Computed values

ordered Zn2Se0.5S0.5Po (I-4), [110] axis strained uniaxially by +1%
functional: PET-MAD-S 1.6 (machine-learned potential)
lowest optical phonon frequency at Γ (imaginary shown as negative): 52.48 cm⁻¹